{"compound": "amorphous InGaZnO4 of low density (4.75 g/cm³)", "system": "In atom (bonded to 4 O; 3.55 Å from the defect) at an O vacancy (charge +2; the missing O was bonded to 1 In, 1 Ga and 2 Zn; nearest metals Zn at 1.9 Å, Ga at 2.2 Å, In at 2.6 Å, Zn at 2.7 Å and Zn at 3.0 Å)", "method": "r²SCAN", "remark": "not checked against measurements; a learned potential made the glass; includes a lasting rearrangement of the glass; without the cell's charged background, about 0.2 eV higher per unit of positive charge; with the core hole its sign may differ", "initial-state In 1s binding-energy shift (relative to its element's mean in the defect-free film) [eV]": 0.50, "initial-state In 1s binding-energy shift (relative to the same atom without the defect) [eV]": 0.02}
{"compound": "amorphous indium-gallium oxide (1:1 In:Ga)", "system": "In atom (neighbours O at 2.05, 2.08, 2.17 and 2.24 Å; H at 1.75 Å; nearest metal Ga at 3.14 Å; 1.75 Å from the defect) at an O vacancy with one H 3.4 Å away (charge -1; as H on metal; the missing O was bonded to 3 In and 1 Ga; the metals nearest to the vacant site are In at 1.5 Å, In at 2.0 Å, Ga at 2.2 Å, In at 3.3 Å and Ga at 3.6 Å)", "method": "r²SCAN", "remark": "not checked against measurements; a learned potential made the glass; metals trap two of the electrons, and in HSE06 such forms are almost never as stable as charge +1; without the cell's charged background, about 0.2 eV higher per unit of positive charge; with the core hole its sign may differ", "initial-state In 1s binding-energy shift (relative to its element's mean in the defect-free film) [eV]": -0.04, "initial-state In 1s binding-energy shift (relative to the same atom without the defect) [eV]": -0.22}
{"compound": "amorphous In-Ga-Zn-O (In:Ga:Zn = 2:3:1)", "system": "In atom (bonded to 6 O; 2.85 Å from the defect) at an O vacancy holding two H (charge +2; as one H on metal and a hydroxyl; the missing O was bonded to 1 In and 2 Ga; nearest metals Ga at 1.9 Å, In at 2.1 Å, Ga at 2.5 Å, In at 3.1 Å and Ga at 3.5 Å)", "method": "r²SCAN", "remark": "not checked against measurements; a learned potential made the glass; without the cell's charged background, about 0.2 eV higher per unit of positive charge; with the core hole its sign may differ", "initial-state In 1s binding-energy shift (relative to its element's mean in the defect-free film) [eV]": 0.76, "initial-state In 1s binding-energy shift (relative to the same atom without the defect) [eV]": 0.52}
{"compound": "amorphous In-Ga-Zn-O (In:Ga:Zn = 3:1:1)", "system": "In atom (bonded to 6 O; 2.88 Å from the defect) at interstitial H (charge -1; as H on metal; nearest metals In at 1.7 Å, Ga at 2.4 Å, Ga at 2.9 Å, In at 2.9 Å and In at 3.2 Å)", "method": "r²SCAN", "remark": "not checked against measurements; a learned potential made the glass; usually not the lowest form at this charge; without the cell's charged background, about 0.2 eV higher per unit of positive charge; with the core hole its sign may differ", "initial-state In 1s binding-energy shift (relative to its element's mean in the defect-free film) [eV]": 0.02, "initial-state In 1s binding-energy shift (relative to the same atom without the defect) [eV]": 0.21}
{"compound": "amorphous indium-gallium oxide (2:1 In:Ga)", "system": "In atom (bonded to 6 O; to 5 O without the defect; 3.92 Å from the defect) at an O vacancy (charge +2; the missing O was bonded to 2 In and 1 Ga; nearest metals Ga at 2.0 Å, In at 2.3 Å, In at 2.5 Å, Ga at 2.7 Å and In at 3.0 Å)", "method": "r²SCAN", "remark": "not checked against measurements; a learned potential made the glass; without the cell's charged background, about 0.2 eV higher per unit of positive charge; with the core hole its sign may differ", "initial-state In 1s binding-energy shift (relative to its element's mean in the defect-free film) [eV]": -0.03, "initial-state In 1s binding-energy shift (relative to the same atom without the defect) [eV]": -0.25}
{"compound": "amorphous indium-zinc oxide (2:1 In:Zn)", "system": "In atom (bonded to 6 O; 3.99 Å from the defect) at an O vacancy holding one H (charge -1; as H on metal; the missing O was bonded to 3 In and 1 Zn; nearest metals In at 1.8 Å, In at 2.3 Å, Zn at 2.7 Å, In at 3.7 Å and In at 3.8 Å)", "method": "r²SCAN", "remark": "not checked against measurements; a learned potential made the glass; it may ionize in a larger cell; metals trap two of the electrons, and in HSE06 such forms are almost never as stable as charge +1; without the cell's charged background, about 0.2 eV higher per unit of positive charge; with the core hole its sign may differ", "initial-state In 1s binding-energy shift (relative to its element's mean in the defect-free film) [eV]": 0.34, "initial-state In 1s binding-energy shift (relative to the same atom without the defect) [eV]": 0.12}
{"compound": "amorphous In-Ga-Zn-O (In:Ga:Zn = 5:1:6)", "system": "In atom (bonded to 4 O and 1 H; to 5 O without the defect; 2.17 Å from the defect) at an O vacancy holding two H (charge +2; as one H on metal and a hydroxyl; the missing O was bonded to 2 In and 1 Ga; nearest metals Ga at 1.8 Å, In at 2.3 Å, In at 2.4 Å, Zn at 3.4 Å and Zn at 3.7 Å)", "method": "r²SCAN", "remark": "not checked against measurements; a learned potential made the glass; without the cell's charged background, about 0.2 eV higher per unit of positive charge; with the core hole its sign may differ", "initial-state In 1s binding-energy shift (relative to its element's mean in the defect-free film) [eV]": 0.70, "initial-state In 1s binding-energy shift (relative to the same atom without the defect) [eV]": 0.36}
{"compound": "amorphous In-Ga-Zn oxide (In:Ga:Zn = 2:1:2)", "system": "In atom (bonded to 5 O and 1 H; to 5 O without the defect; 2.03 Å from the defect) at interstitial H (charge -1; as H on metal; nearest metals In at 1.8 Å, In at 2.0 Å, Zn at 2.4 Å, Zn at 2.7 Å and In at 3.2 Å)", "method": "r²SCAN", "remark": "not checked against measurements; a learned potential made the glass; usually not the lowest form at this charge; without the cell's charged background, about 0.2 eV higher per unit of positive charge; with the core hole its sign may differ", "initial-state In 1s binding-energy shift (relative to its element's mean in the defect-free film) [eV]": -0.01, "initial-state In 1s binding-energy shift (relative to the same atom without the defect) [eV]": 0.15}